Calculated properties

c-Si by RPBE -> calculated smallest direct gap 2.618 eV [lab value: smallest direct gap 3.4 eV (298 K, at Γ)]
SnRb2O2 [#19], (001) in-plane biaxial strain of -1.5% by PBE0@PBE -> calculated band gap 3.8 eV